Calculated properties

HISS run on CoPt4Ni (P4/mmm), under uniaxial strain of +1.5% in the [100] direction finished: calculated electronic band gap = 0.00 eV
r²SCAN+D3(BJ) run on VB2F8 (C2/m) finished: calculated electronic band gap = 2.95 eV
HSE12s run on CaMg3Se4 (Cm), under uniaxial strain of -3.6% in the [010] direction finished: calculated electronic band gap = 3.48 eV
HSEsol run on Ga5N2PAs2 (R3m) finished: calculated electronic band gap = 0.00 eV
DFT-HSE06 run on Hf3Sb (Pm-3n) finished: calculated electronic band gap = 0.00 eV
DFT-r2SCAN run on MgCdSTe (Pmm2), (001) biaxial strain, ε = -1.5% finished: calculated electronic band gap = 1.44 eV
DFT-r2SCAN run on W4Nb3Mo (Cm), +1.5% (001) biaxial strain, out-of-plane dimension fixed finished: calculated electronic band gap = 0.00 eV
DFT-HSE06 run on Ta3VC2 (Pm), lattice fixed to that of Ta3NbC2 finished: calculated electronic band gap = 0.00 eV
CAM-B3LYP run on Ag2ScF5 (Immm) finished: calculated electronic band gap = 6.71 eV
DFT-HSE06 run on Y2AlInBr8 (P-1) finished: calculated electronic band gap = 2.48 eV
DFT-HSE06 run on Sc4In3N7 (R3m), under uniaxial strain of -4.5% in the [0001] direction finished: calculated electronic band gap = 1.93 eV
HISS run on In2SbS (P4/mmm) finished: calculated electronic band gap = 0.00 eV